DFT results

PdPtFeMn (space group Pmmm), on the lattice of MnFePtNi; DFT (PBEsol); DOS within ~0.2 eV of E_F: 1.094 states/eV per atom; spin polarization around the Fermi energy: -26.07 %; largest local spin magnetic moment μ_spin: 3.376 μB